According to rev-vdW-DF2//r²SCAN+rVV10, aniline adsorbed on Si(110), with one H on each top Si atom (adsorbed without dissociation, 0.80/nm²) (remark: not checked against measurements) has a ΔE_ads (negative means binding) of -0.47 eV.
At the r2SCAN level, tetragonal (P42/nmc) ZrO2:Mg with Mg at a cation-site fraction of 3.12% and compensating V_O at an O-site fraction of 1.56% (0% biaxial strain relative to the polar phase's (111) plane, lowest-energy orientation for this phase, one Zr31MgO63 SQS cell) (remark: not checked against measurements) shows a minimum pseudocubic lattice parameter of 5.093 Å, an intermediate edge length of the pseudocubic cell of 5.095 Å and a long-axis lattice parameter of the pseudocubic cell of 5.215 Å.
According to rev-vdW-DF2, the reaction SiH2N(CH3)2* → N(CH3)2* + SiH2* on Si-terminated IrSi(011) (axes b < a < c) (remark: this method missed its lab check) has an activation barrier relative to the adsorbed reactant of 0.54 eV.
According to BEEF-vdW on rev-vdW-DF2 geometries, an ordered monolayer of the thiol C8H18S (R-SH → RS* + ½ H2, R = octyl) on unmodified ruthenium (0001) (grafting density 3.97 molecules/nm², 1 per simulation cell) (remark: this kind of calculation missed its lab check; such changes were mostly too negative) has a coating-induced work function change of -1.96 eV.
At the r²SCAN ΔSCF on r²SCAN+rVV10 geometries level, a Mo atom (in Cl3HMoO; bonded to O and 3 Cl, and to O of the surface) of the adsorbed product of the step O-MoCl4* + H2O → O-MoCl3(OH)* + HCl (earlier: MoCl5 binds at O-H and loses Cl as HCl) on hydroxylated α-cristobalite SiO2(101) (single silanols, 4.9 OH/nm²) (at a coverage of 0.61/nm²) (remark: its lab check passed, but had no case like this; its calibration, in a metal, may not carry over; the product may have lower forms; about the mean of a spin-split line; functionals disagree widely; less sure for a transition metal in a compound) shows a BE(Mo 3d5/2) relative to E_vac of the surface prior to adsorption (single-line experimental calibration) of 238.38 eV.
According to RPBE, Mo-substituted Rh(111) with 25% Mo in the first atomic layer (remark: the added element's arrangement is assumed) has a WF of 4.9 eV.
According to transition-state theory on rev-vdW-DF2//r²SCAN+rVV10, the reaction TaCl5 → TaCl4* + Cl* at a full inhibitor layer of butanethiol (bound by BuSH → C4H9* + S* + ½ H2; 2.7 per nm²), less one molecule per cell, on bare W(110) slab (1.48 nm² periodic slab, gas held at 10 Pa) (remark: not checked against measurements; an unconfirmed saddle; the inhibitors move aside, over an unknown barrier; with estimated vibrations) has an activation energy of the reaction from the adsorbed state, from the local Arrhenius slope at 400 °C of 0.44 eV, a base-10 logarithm of the unimolecular rate constant from the adsorbed state in s⁻¹ at 400 °C of 9.9, a log10 of the backward rate constant (s⁻¹) at 400 °C of 12.1 and a log10 of the forward rate per site in s⁻¹ at 400 °C, ignoring the reverse reaction of 4.0.
According to HSE06 on r²SCAN geometries, an O atom (bonded to 3 In and 1 Zn at 1.96 to 2.28 Å) in low-density non-crystalline InGaZnO4 (mass density 5.53 g/cm³) (quenched structure 2, no defects) (remark: such values missed their lab check; a learned potential made the glass) has a NQCC C_Q for ¹⁷O of 2.72 MHz.
At the TASK level, near-interfacial H_i defect in an a-Al2O3/a-InGa3Zn2O8 stack (distance to interface 2 = 1.3 Å, in a-InGa3Zn2O8, CN(O) = 1 at q = +1, CN(Ga) = 1 and CN(In) = 1 at q = -1) (remark: one site in one model; one charge is only metastable; the glass itself may hold the carrier; not converged with the cell's size; its depth differs with its charge; the same calculation in HSE06 missed its lab check) shows an ε(+1/-1) − E_VBM, a-InGa3Zn2O8 of 2.93 eV.
At the scalar-relativistic Hartree-Fock level, an isolated neutral Cu–Ba atom pair (lowest state found, impact parameter b = 0, vs. Ecm) (remark: not checked against measurements) shows a distance of closest approach at 3000 eV of 0.4596 Å.
At the r2SCAN level, an O atom (bonded to 4 In; 2.40 Å from the defect) at interstitial H (charge +1; as a hydroxyl; nearest metals In at 2.5 Å, In at 2.6 Å, Ga at 2.6 Å, In at 2.6 Å and In at 2.7 Å) in amorphous In-Ga oxide (In:Ga = 2:1) (remark: such values missed their lab check; a learned potential made the glass) shows a NQCC C_Q for ¹⁷O of 2.65 MHz and an asymmetry ηQ of the quadrupole coupling tensor of 0.39.
At the PBE0-D3(BJ)/SMD//B3LYP-D4 level, the breaking of the Si-N bond by HF2⁻(aq) in SiN_x modeled as the cluster Si(NH2)2F-NH2 (3 additional explicit water molecules, 1 M etchant, associative mechanism) (remark: this method missed its lab check; ωB97M-V's Si-N barriers are far below those from measured etch rates) shows a Gibbs free energy barrier at 25 °C (largest rise from the reactants or any preceding minimum) of 41.8 kJ mol⁻¹ and a per-bond log10 TST rate (rate in s⁻¹) for 1 M etchant at T = 25 °C of 5.5.
According to optB88-vdW//rev-vdW-DF2, CCC(a) → C2(a) + C(a) on TiAl(110) (γ phase, Al-terminated) (remark: not checked against measurements) has a ΔE of reaction with adsorbates at infinite separation of 0.29 eV.
At the RPBE level, a near-interface Si dangling bond with three O back-bonds at SiO2/Si(110) (4.3 Å into the amorphous SiO2 from interface 2, total charge 0, reaction: Si• + HF → Si-F + H) (remark: one path at one site in one model; the released atom ends up bonded, not free; may include a change elsewhere in the stack; not checked against measurements) shows a ΔETS vs. DB⁰ + HF(g) of 0.64 eV and a reaction energy at infinite separation of reactants and products of -0.58 eV.
At the PBE0-D3(BJ)//ωB97X-D3(BJ) level, the vapor-phase elimination of atomic Cl from InCl3(PH3) to give InCl2(PH3) (remark: not checked against measurements) shows a dissociation energy at 0 K of 3.85 eV.
According to PBE0-D3(BJ)//ωB97X-D3(BJ), gaseous OsCp (name: (cyclopentadienyl)osmium) (remark: not checked against measurements; a ground state's spin is unsure) has a negative-ion vertical detachment energy of 0.76 eV.
According to HSE06, wurtzite-type GaN with lithium substituted on 4.17% and titanium on 8.33% of the cation sites (relaxed lattice parameters and positions (zero stress), one Ga42Ti4Li2N48 SQS, no configurational averaging) (remark: not checked against measurements) has an a-axis length of 3.196 Å and a c-axis lattice constant of 5.173 Å.
According to ωB97X-D3(BJ), the transition state of the gas-phase reaction Ru(dmpd)2 + Si(NH2)4 → Ru(NHSi(NH2)3)(dmpd) + Hdmpd (singlet path; second reactant: a molecular model of an amino group; surface modeled: silicon nitride; Hdmpd: 2,4-dimethyl-1,3-pentadiene, dmpd: 2,4-dimethylpentadienyl) has a bond-breaking Ru···C distance of 2.13 Å, a Mayer bond order of the breaking Ru–C bond of 1.84, a bond-breaking H···N distance of 1.43 Å, a Mayer bond order of the breaking H–N bond of 0.29, a forming Ru–N bond length of 2.08 Å and a Ru–N Mayer bond order (forming bond) of 0.58.
According to LAK + Boltzmann transport with a constant mean free path, Hf1 Re2 (P63/mmc) (after r2SCAN structural relaxation) (remark: not checked against measurements) has an orbital MR (B ⊥ I, Bλ = 100 T nm, three-axis average) of 1.0 %, an orbital MR (B ⊥ I, Bλ = 1000 T nm, three-axis average) of 32 %, a three-axis-averaged longitudinal orbital magnetoresistance at Bλ = 100 T·nm of 0.30 % and a three-axis-averaged longitudinal orbital magnetoresistance at Bλ = 1000 T·nm of 5.6 %.
At the r²SCAN+rVV10 level, zb-GaN:Si with Si on 12.5% of cation sites and compensating cation vacancies on 4.17% (relaxed lattice parameters and positions (zero stress), one Ga40Si6N48 SQS, no configurational averaging) shows an effective coordination of Ga atoms of 3.9, a mean bond length at Ga sites of 1.937 Å, an effective coordination of Si atoms of 3.9, a mean bond length at Si sites of 1.761 Å, an effective coordination of N atoms of 3.7 and a mean bond length at N sites of 1.903 Å.
According to r²SCAN+rVV10, the reaction SiH4(g) → SiH3* + H* (dissociative adsorption; SiH3 goes to the Al adatom and H to the Al rest atom) at an adatom and the nearest rest atom (bare Al and bare Al) on clean AlN(0001)-(2×2) surface with Al adatoms (cell area 1.00 nm²) (remark: other bonds change too; the product isn't quite the equation's) has a zero-point correction to the reaction energy (from the separated reactants to the product) of 0.01 eV.
According to PBEsol (partly with r²SCAN force constants) + T-matrix, a Gd_Al center in alpha-Al2O3 (charge state q = 0) (remark: not checked against measurements) has a resonance frequency for phonon scattering of 2.8 THz.
According to ωB97M-V/SMD//B3LYP-D4 with no outer waters, the aqueous conversion of [Cu(C3H3NS)(H2O)3]⁺ (distorted tetrahedral, singlet, ligand bound by 1 ring N) to [Cu(C3H3NS)(H2O)2]⁺ (T-shaped, singlet, ligand bound by 1 ring N) (balanced by liquid water; ligand, in any protonation state: thiazole) (remark: not checked against measurements) has a standard-state Gibbs free energy change (25 °C) of -7.9 kJ mol⁻¹.
At the r²SCAN with semicore states level, an O atom (bonded to 2 In, 1 Ga and 1 Zn at 1.85 to 2.32 Å) in amorphous indium gallium zinc oxide with an atomic ratio of In:Ga:Zn = 1:3:2 (quenched structure 7, no defects) (remark: such values missed their lab check; a learned potential made the glass) shows a NQCC C_Q for ¹⁷O of -2.78 MHz.